Calculated properties

formula, space group, system, functional, remark, result
InBa2O3Cl, "P4/nmm, tetragonal", "(1 0 0) slab, 6.3 Å slab", HSE, -, ionisation energy 5.37 eV
In5AlRh2Y6Ge4, "Amm2, orthorhombic", -, PET-OMAD-S (machine-learned potential), -, transverse wave speed c_T in a polycrystalline solid 2.622 km s⁻¹; Debye temperature from elastic wave velocities 314.2 K
Pd2SrP4, "I4/mmm, tetragonal", "(1 0 0) slab, 3.4 Å slab", GGA-PBEsol, -, work function Φ 4.88 eV
Pd5YMgP2, "P4/mmm, tetragonal", "neutral point defect Vac_Pd (14-fold site), calculated in a cell of 36 atoms", r2SCAN+rVV10, -, average DOS within approximately ±0.4 eV of the Fermi level 0.269 states/eV per atom
La2CaP, "R-3m, rhombohedral", "(11-20) slab, 6.0 Å slab", r²SCAN, -, mean nearest-neighbour distance 3.045 angstrom; film thickness (nucleus to nucleus) 4.226 angstrom; shortest interatomic distance 2.791 angstrom
orthorhombic VLiPO5, -, "point defect Zn_Li, 1 of 4 replaced", r²SCAN, -, unit-cell edge length a 7.183 angstrom; unit-cell parameter b 6.409 angstrom; cell length c 7.279 angstrom; average bond length at the dopant site (6 nearest neighbors) 2.098 angstrom; volumetric strain based on volume per atom 0.696 %
HfGeSe, "P4/nmm, tetragonal", "(1 0 0) slab, 7.4 Å slab", HSE, -, computed lowest direct band-gap energy E_dir 0.175 eV
orthorhombic BeSiN2, "Pna2_1, orthorhombic", "point defect Au_Be, 1 of 8 replaced", r²SCAN, -, computed widest gap in the density of states around E_F 3.610 eV; computed HOMO-LUMO gap 0.547 eV
SnRh4Ca4Si2GeN4, "Pm, monoclinic", -, vdW-DF2, -, average DOS within approximately ±0.4 eV of the Fermi level 0.233 states/eV per atom
Ag2Y3Si4, "C2/m, monoclinic", "point defect Sb_Si (next to 2 Ag and 1 Si), 1 of 12 replaced", r²SCAN, -, unit-cell edge length a 10.80 angstrom; unit-cell parameter b 4.274 angstrom; cell length c 8.265 angstrom; average bond length at the dopant site (3 nearest neighbors) 2.609 angstrom; volumetric strain based on volume per atom 1.920 %
GaNb6Ti, "Amm2, orthorhombic", "point defect Si_Ga, 1 of 4 replaced", PET-MAD-S 1.6 (machine-learned potential), -, substitutional energy -0.32 eV
alpha-MoNiO4, -, "point defect W_Mo (site 1 of 2), 1 of 4 replaced", optB88-vdW, -, net spin magnetic moment per cell 8 Bohr magnetons; maximum atom-resolved spin moment 1.547 Bohr magnetons
Fe4CaSr3O12, "Amm2, orthorhombic", "neutral point defect Vac_O (site 5 of 5), 40 atoms per supercell, pure elements as reference", GGA-PBEsol, -, E_form 1.84 eV
A15 AlMo3, "Pm-3n, cubic", "point defect Nb_Al, 25% Nb substitution", DFT-LDA, "doubtful: differences from other cells or methods may come from unequal k-meshes, smearings or other settings", average DOS within approximately ±0.4 eV of the Fermi level 0.551 states/eV per atom
Al2Cu2SSe3, "C2, monoclinic", -, HSE, -, computed widest gap in the density of states around E_F 2.461 eV; computed HOMO-LUMO gap 2.461 eV
Re7U4Si6, "Im-3m, cubic", "neutral point defect Vac_Si, 34 atoms per supercell, pure elements as reference", PBEsol+SOC, doubtful: it includes the strain energy of another functional's geometry, E_form 4.05 eV